Rb2ZnPo2 (Ibam, no. 72), neutral Po monovacancy, vs. pure elements, 30 atoms/cell
functional: HSE06
remark: doubtful: it includes the strain energy of another functional's geometry
energy of formation: 2.59 eV

MgCd3SeTe3 (Amm2, no. 38), neutral Se monovacancy, vs. pure elements, 32 atoms/cell
functional: r2SCAN
energy of formation: 3.12 eV

CaSn2S4 (Ama2, no. 40), neutral S monovacancy (2-fold site), vs. pure elements, 28 atoms/cell
functional: PBEsol
energy of formation: 0.65 eV

Co3CuAl2 (P4mm), neutral Cu vacancy, 24-atom cell, from the pure elements
functional: PET-OMat-S (machine-learned potential)
energy of formation: 1.14 eV

Pb2SnSeTe2 (P3m1, no. 156), neutral Se on the Te site (next to 3 Pb and 3 Sn), vs. pure elements, 24 atoms/cell
functional: HSE06
remark: doubtful: it includes the strain energy of another functional's geometry
energy of formation: -0.20 eV

CaSn2S5 (Pmmn, no. 59), neutral Sn self-interstitial, vs. pure elements, 32 atoms/cell
functional: HSE06+D3(BJ)
remark: doubtful: it includes the strain energy of another functional's geometry
energy of formation: 0.05 eV

HfTa3C2 (P63/mmc), neutral Ta interstitial, 48-atom cell, from the pure elements
functional: SevenNet-l3i5 (machine-learned potential)
energy of formation: 5.80 eV

Mg2Sc6CO (Fm-3m, no. 225), neutral O monovacancy, vs. pure elements, 40 atoms/cell
functional: optB88-vdW
remark: doubtful: it includes the strain energy of another functional's geometry
energy of formation: 7.03 eV

TaSn3S2Se6 (P3m1, no. 156), neutral Se monovacancy (site 1 of 6), vs. pure elements, 48 atoms/cell
functional: rVV10
energy of formation: 1.78 eV

FeCoNiAl (F-43m, no. 216), neutral Al on the Ni site, vs. pure elements, 32 atoms/cell
functional: rMS-RPBEl
remark: doubtful: it includes the strain energy of another functional's geometry
energy of formation: 0.89 eV

Ba6Ni5O15 (R32, no. 155), neutral Ni monovacancy (site 1 of 3), vs. pure elements, 26 atoms/cell
functional: PBEsol
energy of formation: 2.90 eV

MgRh6SiAs3 (P-6m2, no. 187), neutral As monovacancy, vs. pure elements, 33 atoms/cell
functional: SG4
remark: doubtful: it includes the strain energy of another functional's geometry
energy of formation: 2.94 eV

D019 Mg3Y (P63/mmc), neutral Mg-on-Y antisite, 24-atom cell, Y-rich
functional: LDA
remark: doubtful: it includes the strain energy of another functional's geometry
energy of formation: 0.89 eV

Y4CNSe2 (P2/m, no. 10), neutral N monovacancy, vs. pure elements, 32 atoms/cell
functional: PBEsol
energy of formation: 3.81 eV

ordered CdS0.2Se0.8 (I-4, no. 82), neutral Se self-interstitial, vs. pure elements, 30 atoms/cell
functional: r2SCAN+D3(BJ)-ATM
remark: doubtful: it includes the strain energy of another functional's geometry
energy of formation: 1.49 eV

W2RuCuAl4 (Pmm2, no. 25), neutral Cu monovacancy, vs. pure elements, 32 atoms/cell
functional: PBEsol
energy of formation: 1.31 eV

Hf3Se4Te2 (P3m1, no. 156), neutral Se monovacancy (site 3 of 4), vs. pure elements, 36 atoms/cell
functional: rVV10
energy of formation: 3.93 eV

Ga3PAs2 (C2221), neutral As-on-Ga antisite (next to 2 As and 2 P), 24-atom cell, from the pure elements
functional: mBEEF
remark: doubtful: it includes the strain energy of another functional's geometry
energy of formation: 2.56 eV

HfWO5 (Pm, no. 6), neutral W monovacancy (site 2 of 2), vs. pure elements, 28 atoms/cell
functional: AM05
remark: doubtful: it includes the strain energy of another functional's geometry
energy of formation: 15.40 eV

Ca5Ag (C2/m), neutral Ca vacancy (12-fold site), 36-atom cell, Ca-rich
functional: optB88-vdW
remark: doubtful: it includes the strain energy of another functional's geometry
energy of formation: 1.42 eV

Cd2SSe (I41/amd), neutral Cd interstitial, 32-atom cell, from the pure elements
functional: PBEsol
energy of formation: 1.47 eV

Fe2NiGa inverse Heusler alloy, neutral Ga on the Ni site, vs. pure elements, 32 atoms/cell
functional: LDA
remark: doubtful: it includes the strain energy of another functional's geometry
energy of formation: 0.60 eV

In7GaP6As2 (Pm), neutral In vacancy (site 7 of 7), 32-atom cell, from the pure elements
functional: MACE-MPA-0 (machine-learned potential)
energy of formation: 2.41 eV

ordered Ag3In0.25Al0.75 (P4/mmm, no. 123), neutral Ag monovacancy (site 2 of 5), vs. pure elements, 32 atoms/cell
functional: r2SCAN+D4+SOC
remark: doubtful: it includes the strain energy of another functional's geometry
energy of formation: 1.01 eV

Ba3ScFe2O9 (P-3m1, no. 164), neutral Sc on the Ba site (site 2 of 2), vs. pure elements, 30 atoms/cell
functional: r2SCAN+rVV10
energy of formation: -1.49 eV

Ba6IrPtAu2 (R3, no. 146), neutral Au monovacancy (site 1 of 2), vs. pure elements, 30 atoms/cell
functional: HSE06
remark: doubtful: it includes the strain energy of another functional's geometry
energy of formation: 0.92 eV

Y3CuO (Cmcm, no. 63), neutral Y on the Cu site, vs. pure elements, 30 atoms/cell
functional: HSE06
remark: doubtful: it includes the strain energy of another functional's geometry
energy of formation: 2.42 eV

pseudo-hollandite TlCr5S8, neutral S monovacancy (site 2 of 4), vs. pure elements, 28 atoms/cell
functional: PBEsol
remark: not the ground state; doubtful: it relaxed to a cell whose proportions differ from the given one's by over 8%
energy of formation: 3.11 eV

Ga8Te3Se4S (Pm), neutral S-on-Te antisite (site 2 of 3), 32-atom cell, from the pure elements
functional: r2SCAN+rVV10
energy of formation: -0.77 eV

LaScRhSi2 (I-4m2, no. 119), neutral Rh on the Sc site, vs. pure elements, 25 atoms/cell
functional: r2SCAN+rVV10
energy of formation: -0.39 eV

MoCrPt14 (P4/mmm), neutral Cr-on-Pt antisite (site 3 of 5), 32-atom cell, from the pure elements
functional: optB86b-vdW
remark: doubtful: it includes the strain energy of another functional's geometry
energy of formation: -1.32 eV

Zr2MoSi2 (P4/mbm, no. 127), neutral Mo monovacancy, vs. pure elements, 30 atoms/cell
functional: SevenNet-0 (machine-learned potential)
energy of formation: 1.72 eV